Calculations on MgGaBiTe [Pmm2] with HSE06 yield a calculated bandgap of 0.00 eV.
With r2SCAN+rVV10, we obtain for Pb4SbS5 [R-3m] a mass density of 7.19 g/cc, a formation energy with respect to competing phases of 95 meV atom⁻¹, a cohesive energy E<sub>c</sub> of 3.56 eV per atom and a Fermi-level density of states of 0.28 per eV per atom.
With r2SCAN+U, we obtain for Ba<sub>2</sub>Fe<sub>6</sub>O<sub>11</sub> [R3] a mass density of 4.80 g/cc and a formation energy with respect to competing phases of 8 meV atom⁻¹.
Calculations on KTiF<sub>4</sub> [P4/mmm] with r2SCAN+U yield an enthalpy of formation of -3.47 eV per atom.
With r2SCAN, we obtain for CsFeSe<sub>2</sub> [C2] a net spin moment of 0.00 μ_B/atom.
With r2SCAN+U, we obtain for Mn<sub>2</sub>HfMoO<sub>6</sub> [R3] a maximum local moment m<sub>max</sub> of 4.17 μ_B, a saturation magnetic polarisation J<sub>s</sub> of 0.20 T and a ferromagnetic stabilization energy relative to the lowest competing magnetic order of -47 meV per magnetic atom.
Calculations on Ba<sub>2</sub>MgF<sub>6</sub> [P-3m1] with r2SCAN yield a r2SCAN high-frequency relative permittivity of 2.45.
Calculations on CrVO4-type titanium(III) phosphate [Cmcm] with r2SCAN+U yield a maximum local moment m<sub>max</sub> of 0.70 μ_B, a saturation magnetic polarisation J<sub>s</sub> of 0.00 T and a ferromagnetic stabilization energy relative to the lowest competing magnetic order of -20 meV per magnetic atom.
With r2SCAN, we obtain for Mg2CoNi3 [P63/mmc] (no spin) a mass density of 6.21 g/cc, a cohesive energy E<sub>c</sub> of 3.73 eV per atom and a Fermi-level density of states of 1.441 per eV per atom.
With r2SCAN+U, we obtain for MnFeIn<sub>4</sub>O<sub>8</sub> [F-43m] a mass density of 6.31 g/cc and a formation energy with respect to competing phases of 22 meV atom⁻¹.
Calculations on V<sub>2</sub>As [P4/nmm] with PBEsol yield a net spin moment of 0.00 μ_B/atom.
With r2SCAN+U, we obtain for Sr2CrO4Cl [Pbcm] a V/N of 17.4 Å³/atom.